| compound | symmetry | system | theory | strain-induced change in total energy [meV per atom] | average in-plane stress (σ_xx + σ_yy)/2 (tensile > 0) [GPa] |
|---|---|---|---|---|---|
| TaScO4 | Pc | (010)-plane biaxial strain: -1% | SevenNet-0 (machine-learned potential) | 1.373 | -2.029 |